## hafnium titanium niobium carbide Hf2Ti2NbC5 [Imm2]
SevenNet-0 (machine-learned potential) results
Debye temperature from elastic wave velocities: 598.9 K